Simulation summary

amorphous In-Ga-Zn oxide (In:Ga:Zn = 3:2:1), O vacancy (charge +1; the missing O was bonded to 1 In and 2 Ga; nearest metals Ga at 1.8 Å, Ga at 2.1 Å, In at 2.6 Å, Ga at 3.3 Å and Zn at 3.6 Å); HSE06 on r²SCAN geometries (remark: not checked against measurements; a learned potential made the glass; it may ionize in a larger cell; this form is never the stable one in HSE06); rms width of the whole ESR spectrum from In, Ga and H hyperfine coupling: 72.1 mT; standard deviation σ of the entire In, Ga and H hyperfine pattern in ESR after removing the nucleus with the largest contribution: 25.9 mT; unpaired-spin participation ratio relative to the cell size (about 170 atoms): 0.038
WSi2 [I4/mmm], randomly located nitrogen interstitial defects (N_i), defect-to-lattice-site ratio 5.8:100, frozen ions, orientationally averaged; LDA + Kubo-Greenwood on PBEsol geometries (remark: not checked against measurements; the cells have too few levels near the Fermi level for a sure extrapolation; the true value may be far higher, owing to localization; the host has few or slow carriers, so it may be off severalfold); residual electrical resistivity: 375 micro-ohm cm; residual resistivity per unit defect concentration: 64 μΩ cm per % of sites
AlNi [Pm-3m], compressed along the [100] axis, cell otherwise free to relax; DFT-PBEsol (remark: past the first instability in r2SCAN); compressive load per unit instantaneous area at 24% axial shortening: 128.8 GPa; compressive load per unit instantaneous area at 26% axial shortening: 156.7 GPa; compressive load per unit instantaneous area at 28% axial shortening: 184.8 GPa; compressive load per unit instantaneous area at 30% axial shortening: 214.7 GPa
reaction Bi(OH)3(g) + e⁻ → Bi(OH)2⁻(g) + OH(g); r²SCAN-D4//ωB97X-D3(BJ) (remark: not checked against measurements); 0 K thermochemical threshold energy: 2.09 eV
W(001)/orthorhombic Hf0.5Zr0.5O2/W(001) stack with 6.0 extra O atoms per nm², O atom (bonded to 2 Hf at 2.06 to 2.21 Å and 2 Zr at 2.22 to 2.66 Å; 2.1 Å from the defect's centre; 4.0 Å into the orthorhombic Hf0.5Zr0.5O2 from the electrode's outer plane that the polarization points away from) at an O vacancy (3.9 Å into the orthorhombic Hf0.5Zr0.5O2 from the electrode's outer plane that the polarization points away from) in a stack; PBEsol ΔSCF on r²SCAN geometries (remark: atoms' shifts narrowly missed their lab check; one small model of the interface; the stack has a lower, rebuilt form; includes a wider rearrangement of the stack; the oxide's binding energies are probably too high); O 1s CEBE (zero at E_F, scale calibrated to one measured line): 530.98 eV
Br adlayer on the Al-terminated Al3Ta(110) surface, cell cross-section 1.4 nm^2; rev-vdW-DF2 (remark: lies above a mixture of thinner and denser layers in rev-vdW-DF2); work function at a coverage of 5.7 per nm²: 5.44 eV; layer-averaged Bader charge of the adsorbates at a surface density of 5.7 nm⁻²: -0.76 e
surface step HCl* + O* → OH* + Cl* over Al-terminated RuAl(100); rev-vdW-DF2; stretched Cl-H bond length in the TS geometry (bond breaking): 1.30 Å; H···O distance in the TS geometry (bond making): 4.09 Å; TS imaginary mode frequency with a frozen slab (absolute value): 174 1/cm; Bader charge on the adsorbate in the transition state (net): -1.64 e; ΔE_ZPE‡ for the forward reaction: 0.00 eV
β-Ga2O3 [C2/m], N_O, O site (CN = 3, shared by two Ga tetrahedra), charge-neutral, spin 2S = 1, 1x10^20 defects per cm³; r²SCAN + T-matrix and Boltzmann transport (remark: this method missed its lab check; leaves out scattering by the defect's spin or reorientation; the longest shear waves are probably too slow); mean phonon-defect scattering rate at 1 THz (force-constant perturbation only): 0.024 ns⁻¹
gas-phase reaction SnH3(tBu) → SnH4 + Me2C=CH2; CCSD(T)//PBE0-D3(BJ) (remark: not checked against measurements); ΔH_rxn at 298 K: 83.3 kJ mol⁻¹
Al [Fm-3m], [010] step on the (100) surface, unreconstructed, monatomic step, from vicinal (401), terrace width 8.0 Å; DFT-PBEsol; E_step(unrelaxed) − E_step(relaxed) per step period: 46 meV; number of extra broken bonds per step period relative to the terraces (3.41 Å cutoff): 2; periodicity L along the step direction: 4.02 Å; step height: 2.01 Å
bixbyite In2O3, (Si_In + N_O) complex, charge +3, spin 1/2, on the In site with 6 O at a mean 2.19 Å, about C1 symmetry, nucleus: Si with 4 O at 1.73 to 1.82 Å and 1 N at 1.79 Å, part of the defect, 1.79 Å from the atom with the most spin; PBEsol on HSE06 geometries; spin density integrated over the atom's Voronoi cell: 0.002 electrons
densified amorphous SiO2 network, one HCl molecule, lowest-energy interstitial site of one cell, centre 2.78 Å from the nearest pristine host atom, shortest contact with the host H···O 1.84 Å, static configuration; r²SCAN+rVV10 (remark: the glass is a bond-switching model; for the intact gas, which may also react with the glass); highest harmonic frequency from the guest-only partial Hessian: 2760 1/cm; guest harm. vib. freq. (2nd highest, glass fixed): 460 1/cm; 3rd highest harmonic eigenfrequency of the guest with the glass immobilised: 320 1/cm; 4th highest harmonic eigenfrequency of the guest with the glass immobilised: 200 1/cm; 5th highest harmonic eigenfrequency of the guest with the glass immobilised: 130 1/cm; 6th highest harmonic eigenfrequency of the guest with the glass immobilised: 100 1/cm
amorphous Ga-Zn oxide (Ga:Zn = 1:2), Zn atom (bonded to 4 O; 3.58 Å from the defect) at an O vacancy holding one H (charge -1; as H on metal; the missing O was bonded to 2 Ga and 1 Zn; nearest metals Zn at 1.6 Å, Ga at 1.8 Å, Zn at 3.0 Å, Ga at 3.2 Å and Zn at 3.3 Å); DFT (r2SCAN) (remark: not checked against measurements; a learned potential made the glass; metals trap two of the electrons, and in HSE06 such forms are almost never as stable as charge +1; without the cell's charged background, about 0.2 eV higher per unit of positive charge; with the core hole its sign may differ); initial-state Zn 1s binding energy relative to the average for zinc in the defect-free film: 0.40 eV; ΔE_B(Zn 1s, initial state) with respect to the same site in the defect-free cell: 0.03 eV
ZrHfO4 [Pc], (Vac_O + Vac_O) complex, ordered phase of the alloy, minimum-energy defect configuration at each q; DFT (r2SCAN) (remark: not checked against measurements); lowest diagonal component of the elastic dipole tensor in its principal axes, for charge state +2 and a Fermi level at the valence band edge (positive if it swells the crystal): -7.8 eV; intermediate principal component of the defect elastic dipole in charge state +2, Fermi energy at the valence-band maximum, positive for a defect that expands the host: -2.0 eV; highest principal component of the elastic dipole tensor, P_max (charge state +2, Fermi level at the valence band maximum, positive for expansion of the host): 1.2 eV
initially bare TiN(100), after replacing 1.4 N per nm² by 3 F each, 0.71 nm² cell; rev-vdW-DF2//r²SCAN+rVV10; electron work function: 4.59 eV; Δφ vs. the unmodified surface: 1.40 eV
single ruthenium adatom on Co(0001) whose surface layer is a quarter Ga; RPBE (remark: the added element's arrangement is assumed); shortest distance to an Co atom at the transition state of the lowest-barrier hop: 2.24 Å; vertical distance above the clean surface's outermost atom at the saddle of the minimum-barrier hop: 1.43 Å; q_Bader at the saddle point of the easiest hop: -0.18 e; size of the adatom's Hirshfeld spin moment at the activated state of the easiest hop: 1.83 μ_B
a-InGaZnO (In:Ga:Zn = 5:1:3), O atom (bonded to 2 In and 1 Ga at 1.82 to 2.13 Å), melt-quench model no. 4, without defects; LAK on r²SCAN geometries (remark: such values missed their lab check; a learned potential made the glass); C_Q(¹⁷O): 5.11 MHz
gaseous InH2(OH); PBE0-D3(BJ); total dipole moment: 1.90 D; HOMO level: -8.27 eV; computed HOMO–LUMO gap: 6.74 eV; ZPVE: 65.2 kJ mol⁻¹; standard absolute molar entropy, 298 K: 276 J/(mol K); strongest infrared absorption peak, harmonic wavenumber: 541 1/cm
a-InGaZnO (In:Ga:Zn = 1:4:1), Ga atom (bonded to 4 O; 3.82 Å from the defect) at interstitial H (charge +1; as a hydroxyl; nearest metals Ga at 2.3 Å, Zn at 2.5 Å, Ga at 2.5 Å, Ga at 2.5 Å and Zn at 2.8 Å); DFT (r2SCAN) (remark: not checked against measurements; a learned potential made the glass; without the cell's charged background, about 0.2 eV higher per unit of positive charge; with the core hole its sign may differ); initial-state Ga 1s binding energy relative to the average for gallium in the defect-free film: -0.34 eV; ΔE_B(Ga 1s, initial state) with respect to the same site in the defect-free cell: 0.09 eV
rutile SnO2 [P42/mnm], (H_i + Vac_Sn) complex, charge-state-specific ground-state geometry; hybrid DFT (HSE06) (remark: the supercell may bias an open shell's anisotropy; not checked against measurements); rate of change of the formation energy with equibiaxial tensile strain in (001), charge -2, Fermi level at the top of the valence band: -181 meV/%; strain sensitivity of the defect formation energy under [100] uniaxial tensile stress, signed minimum over orientations (q = -2, Fermi level at VBM): -47 meV/%; formation energy change per unit tensile strain under [100] uniaxial stress, highest value over orientations, q = -2, E_F at the valence band maximum: -28 meV/%
CH2CHC adsorbed on Al-terminated γ-TiAl(110); rev-vdW-DF2 (remark: this method missed its lab check); energy of formation from CH4(g) and H2(g): 3.08 eV
two-atom system of uncharged Fe and Bi in free space, lowest state found, impact parameter b = 0, vs. E_cm; scalar-relativistic CCSD(T) (remark: not checked against measurements; lacks spin-orbit coupling, which matters here); minimum interatomic separation R_min in a collision at 1 eV: 2.038 Å; minimum interatomic separation R_min in a collision at 3 eV: 1.905 Å; minimum interatomic separation R_min in a collision at 10 eV: 1.687 Å; minimum interatomic separation R_min in a collision at 100 eV: 1.160 Å; minimum interatomic separation R_min in a collision at 300 eV: 0.905 Å
dissociative ionization of gaseous CuCl(NH3) into Cu(NH3) + Cl⁺ + 2 e⁻ by electron impact; ωB97M-V//ωB97X-D3(BJ) (remark: not checked against measurements); 0 K thermochemical threshold energy: 17.99 eV
monoclinic ZrO2, As_Zr, charge 0, spin 1/2, about C1 symmetry, nucleus: Zr with 7 O at 2.04 to 2.27 Å, 3.68 Å from the atom with the most spin; r²SCAN on HSE06 geometries (remark: this charge is never the stable one; the isotropic part is numerically unsure by about 3 MHz; the isotropic part lacks core polarization; in a test radical the isotropic part was over 25% off the all-electron value); ⁹¹Zr isotropic hyperfine coupling constant: -6.30 MHz